Computed values

* amorphous In-Zn-O with In:Zn = 2:1, 48 In atoms, defect-free, quenched sample 5: LAK on r²SCAN geometries (remark: such values missed their lab check, which had only other elements; a learned potential made the glass) mean size of the quadrupole coupling C_Q of ¹¹⁵In (over all) 186 MHz, mean size of the quadrupole coupling C_Q of ¹¹⁵In (over the 21 bonded to 5 O) 200 MHz, mean size of the quadrupole coupling C_Q of ¹¹⁵In (over the 26 bonded to 6 O) 166 MHz